Computed values

Task: estimate the vdW-DF2 result for LiBiO2 (P4mm, tetragonal).
Answer: hole mass (harmonic mean over directions) 1.367 m_e

Q: What does optB88-vdW give for MgB2I8 (P-3m1, trigonal)?
A: The hole mass (harmonic mean over directions) is 1.341 m_e.

Task: estimate the PBEsol result for Sr2TiSnO6 (P4/m, tetragonal) (constrained to the Sr2HfSnO6 lattice).
Answer: hole mass (harmonic mean over directions) 1.130 m_e

Task: estimate the WC result for MgCdZn2S4 (Amm2, orthorhombic) (under biaxial strain of +3.6% in the (010) plane, other dimensions fixed).
Answer: hole mass (harmonic mean over directions) 0.413 m_e

Q: What does mBJ give for LaLuO3 (R-3c) (at 16 GPa)?
A: The hole mass (harmonic mean over directions) is 1.443 m_e.

Task: estimate the PBE result for CdZnSe2 (P3m1) (at 6 GPa).
Answer: hole mass (harmonic mean over directions) 0.241 m_e

Task: estimate the GFN1-xTB (tight binding) result for TiSi5N8 (I-4, tetragonal) (at a pressure of 9 GPa) (remark: doubtful).
Answer: hole mass (harmonic mean over directions) 2.677 m_e

Q: What does mBJ give for bridgmanite (MgSiO3) (Pnma, orthorhombic) (+0.75% uniaxial strain parallel to [100])?
A: The hole mass (harmonic mean over directions) is 1.711 m_e.

Task: estimate the PBEsol result for SrTiN2 (P4/nmm, tetragonal) (at a pressure of 15 GPa).
Answer: hole mass (harmonic mean over directions) 0.275 m_e

Q: What does PBE+D3(BJ) give for K4HF3 (P4/mmm, tetragonal)?
A: The hole mass (harmonic mean over directions) is 1.550 m_e.

Q: What does PBEsol give for normal spinel MgGa2O4 (-3% isotropic strain within the (001) plane) (remark: doubtful)?
A: The hole mass (harmonic mean over directions) is 1.387 m_e.

Q: What does LDA give for HfSnCl8 (P2, monoclinic) (remark: doubtful)?
A: The hole mass (harmonic mean over directions) is 2.373 m_e.

Q: What does PBEsol give for Ta3VO10 (Amm2, orthorhombic) (shear strain of +4.5% between the [001] and [100] directions) (remark: doubtful)?
A: The hole mass (harmonic mean over directions) is 9.173 m_e.

Q: What does PBE give for lead-tin yellow type I (Pb2SnO4) (P4_2/mbc, tetragonal) (at a pressure of 4 GPa)?
A: The hole mass (harmonic mean over directions) is 1.134 m_e.

Task: estimate the PBEsol result for InGaAl4N6 (P3m1, trigonal) (+2.4% isotropic strain within the (11-20) plane).
Answer: hole mass (harmonic mean over directions) 0.684 m_e, energy relative to the unstrained cell 14.84 meV/atom and mean in-plane stress, positive in tension 8.703 GPa

Task: estimate the PBEsol result for InGaAl2O6 (R3, rhombohedral).
Answer: hole mass (harmonic mean over directions) 1.865 m_e

Task: estimate the PBEsol result for Ge5HfN8 (Pm, monoclinic) (remark: doubtful).
Answer: hole mass (harmonic mean over directions) 1.649 m_e

Q: What does LDA (VWN) give for HfPtS4 (P2/m)?
A: The hole mass (harmonic mean over directions) is 0.555 m_e.

Task: estimate the PBEsol+U result for Cd2SeSO8 (Amm2, orthorhombic).
Answer: hole mass (harmonic mean over directions) 1.579 m_e

Q: What does PBE give for Ba4CaO5 (I4/mmm) (+1.6% biaxial strain in the (100) plane, other dimensions held)?
A: The hole mass (harmonic mean over directions) is 1.128 m_e, the energy relative to the unstrained cell is 4.210 meV/atom and the mean in-plane stress, positive in tension is 2.097 GPa.

Q: What does LDA give for MgHgZnTe3 (Imm2, orthorhombic) (+2% uniaxial strain parallel to [010])?
A: The hole mass (harmonic mean over directions) is 0.148 m_e.

Q: What does PBE+rVV10L give for ZrPtS4 (P2/m, monoclinic)?
A: The hole mass (harmonic mean over directions) is 0.511 m_e.

Task: estimate the r2SCAN result for SnGeC2 (Cm).
Answer: hole mass (harmonic mean over directions) 0.368 m_e

Q: What does PBE+D3(BJ) give for InGa3Te2Se2 (P3m1, trigonal)?
A: The hole mass (harmonic mean over directions) is 0.154 m_e, the shear modulus (Hill average) is 16.52 GPa, the Young's modulus (Hill average) is 41.40 GPa, the elastic constant C11 is 72.98 GPa and the elastic constant C12 is 19.86 GPa.